MgZnCd3O5 (Cm) by PBEsol -> enthalpy of mixing ΔH_mix from the Cm end members MgZn4O5 and MgCd4O5 7.569 meV atom⁻¹